First-principles data

Crystal & Space group & System & Theory & Remark & Mean transverse strain [%] \\
\hline
LaYAl2O6 (lanthanum yttrium aluminum oxide) & P4/mmm, No. 123 & -1.6% uniaxial strain along [001] & DFT (PBEsol) & - & 0.413 \\
ordered CdS0.2Te0.8 & R3m, No. 160 & -0.8% uniaxial strain along [11-20] & DFT (PBEsol) & - & 0.272 \\
NaTi2O3 (sodium titanium oxide) & P-3m1, No. 164 & -2.4% uniaxial strain along [11-20] & DFT (PBE) & - & 0.688 \\
10H-SiC & P3m1, No. 156 & +1.2% uniaxial strain along [1-100] & r2SCAN meta-GGA & - & -0.155 \\
rhombohedral BaTiO3 & R3m, No. 160 & -1.6% uniaxial strain along [0001] & DFT (PBEsol) & - & 0.203 \\
Fe2CoNi intermetallic & P4mm, No. 99 & +4.5% uniaxial strain along [110] & DFT (PBEsol) & - & -1.038 \\
TaGeSi & I4mm, No. 107 & -2% uniaxial strain along [110] & DFT (PBE) & - & 0.247 \\
Nd2Li3Ag intermetallic & R-3m, No. 166 & +3% uniaxial strain along [0001] & DFT (PBEsol) & - & -0.775 \\
YNi2B2C & I4/mmm, No. 139 & -2% uniaxial strain along [001] & DFT (PBE) & - & 0.697 \\
GaN (gallium nitride) & - & -1% uniaxial strain along [0001] & DFT (PBEsol) & doubtful & 0.203 \\
ordered Ge0.625Si0.375 & P3m1, No. 156 & -0.8% uniaxial strain along [1-100] & DFT (PBEsol) & - & 0.161 \\
Sc2Ni2Sn intermetallic & P4/mbm, No. 127 & +0.75% uniaxial strain along [001] & DFT (PBE) & - & -0.253 \\
ScGe2SbTe5 & P3m1, No. 156 & +1.6% uniaxial strain along [1-100] & rev-vdW-DF2 & - & -0.428 \\
Sr2Y2CP2 & P-6m2 & +3% uniaxial strain along [1-100] & DFT (PBEsol) & - & -1.063 \\
NdMn2Si2 (neodymium manganese silicide) & I4/mmm, No. 139 & -2% uniaxial strain along [001] & DFT (PBEsol) & - & 0.671 \\
ordered Mg2Sn0.5Si0.5O4 & P3m1, No. 156 & +0.5% uniaxial strain along [0001] & DFT (PBEsol) & - & -0.134 \\